First-principles data

At the HISS level, an O vacancy with added NH near the interface of Al2O3 on cation-terminated In0.5Ga0.5As(001) (0.1 Å into the In₀.₅Ga₀.₅As from interface 1, its upper cation-terminated (001) face against Al₂O₃) (remark: one site in one model; shallow levels aren't counted; includes a wider rearrangement of the stack) shows a charge state stable throughout the band gap of In₀.₅Ga₀.₅As of 0.00 e.